formula & space group & case & theory & remark & result \\
\hline
β-Si3N4(0001) with 6.0 OH and 6.0 NH per nm², carrying the product of Mo(CO)6 → Mo(CO)5* + CO & - & reaction Mo(CO)5* + H2 → Mo(CO)4(H2)* + CO, 1.50 nm² supercell, gas pressure 10 Pa & transition-state theory on rev-vdW-DF2//r2SCAN+rVV10 & not checked against measurements; the ligand could probably leave far faster unaided; the slab has a lower form & log10 of the rate constant from the adsorbed state in s⁻¹ at 250 °C 2.5 \\
EtSH adsorbed on Ge(100)-(2×1), with one H on each dimer atom & - & molecular adsorbate, areal density 0.78 nm⁻² & r2SCAN+rVV10 & - & adsorption-induced deformation energy of the surface 0.01 eV; adsorbate preparation energy 0.00 eV; interaction energy of the deformed adsorbate and surface -0.32 eV; non-local van der Waals contribution to the adsorption energy -0.22 eV \\
the second transition state in the aqueous cleavage of the Si-N bond of Si(NH2)F2-N(SiH3)2 (a cluster model of silicon nitride) by acid hydrolysis with H3O⁺ & - & 3 further explicit waters, etchant at 1 mol/L, associative path; at this point: H transfer & B3LYP-D4/C-PCM & - & length of the Si–N bond to the leaving group 1.722 angstrom; unsigned wavenumber of the imaginary mode 214 cm^-1 \\
the third intermediate in the aqueous cleavage of the Si-N bond of Si(NH2)2(OH)-NHSiH3 (a cluster model of silicon nitride) by H3PO4 with H3O⁺ & - & 3 further explicit waters, etchant at 1 mol/L, its parts already together, associative path; at this point: adduct & B3LYP-D4/C-PCM & - & length of the Si–N bond to the leaving group 1.955 angstrom \\
V_O filled by two H in amorphous In-Ga-Zn-O, In:Ga:Zn = 1:3:6 & - & - & DD-PBE0 & a learned potential made the glass; not checked against measurements; a larger cell would probably lower r2SCAN's barrier at some sites & std. dev. over sites of the lowest activation energy E_a for forming H₂ from two metal–hydrogen bonds in one step (charge 0) 0.50 eV \\
amorphous HfO2 with 6.7 F per nm² & - & reaction Hf* + 4 F* + SiBr4(g) → Hf vacancy + HfF3Br(g) + SiFBr3(g) at a top Hf atom (originally bonded to 5 F and 1 O), 1.19 nm² cell & r2SCAN+rVV10 & this method missed its lab check on which materials etch; one patch of a glass that a learned potential made; the surface is metastable, as it has a lower form & energy change of the overall reaction per etched atom 3.94 eV \\
amorphous In-Ga-Zn oxide (In:Ga:Zn = 10:1:1) & - & In atom (bonded to 6 O; 2.76 Å from the defect) at interstitial H (charge -1; as H on metal; nearest metals In at 1.8 Å, In at 2.1 Å, In at 2.8 Å, In at 2.8 Å and In at 2.8 Å) & LAK on r2SCAN geometries & such values missed their lab check, which had only other elements; a learned potential made the glass; usually not the lowest form at this charge & C_Q(¹¹⁵In) 163 MHz \\
bulk solid phase of La₂O₃ & P-3m1 & etch reaction 1/2 La2O3(s) + 3 Hhfac(g) → La(hfac)3(g) + 1.5 H2O(g) & ωB97M-V//r2SCAN+rVV10 & only r2SCAN+rVV10 has a lab check's verdict & energy change of the overall reaction per etched atom -0.93 eV \\
excess Fe atom in non-crystalline SiO₂ & - & total cell charge -1, mean over cells of the lowest-energy site & DFT (r2SCAN) & a learned potential made the glass & Q_B(Fe) 0.59 e; M_tot 3 μB \\
gaseous Zr(iPr)(OMe)3⁻ & - & doublet, anion of: isopropyltrimethoxozirconium & ωB97X-D3(BJ) & the ion is at best metastable & energy of zero-point vibrations 5.816 eV \\
dissociative (e,2e) reaction of gas-phase CCl₃I leading to neutral CCl₂I and the Cl⁺ ion & - & - & CCSD(T)//ωB97X-D3(BJ) & - & thermochemical onset at 0 K 15.76 eV \\
clean Cu(111) & - & reaction C5H4N* + H2 → pyridine + H* at a full inhibitor layer of pyridine (bound by pyridine → C5H4N* + ½ H2; 4.7 per nm²), 1.48 nm² supercell, gas pressure 10 Pa & transition-state theory on r2SCAN+rVV10 & this method missed its lab check on layers' densities and losses & lg(k_rev/s⁻¹), T = 250 °C 1.8; k_B T² d ln k_des/dT for the gaseous product at 250 °C 0.58 eV; lg(A/s⁻¹), desorption of the gaseous product, T = 250 °C 17.4; lg(k_des/s⁻¹) for gaseous product desorption, T = 250 °C 11.7; decadic logarithm of the reaction probability per incident molecule at 250 °C -8.6 \\